DFT results

Crystal	Space group	Theory	Gutzwiller mass enhancement m*/m	Electronic specific heat coefficient per formula unit (Gutzwiller approximation) [mJ/(mol K²)]	Single-axis root-mean-square local moment of the most magnetic atom in the Gutzwiller approximation [μ_B]
MnAl3	I4/mmm	r2SCAN+Gutzwiller	1.20	15.4	1.82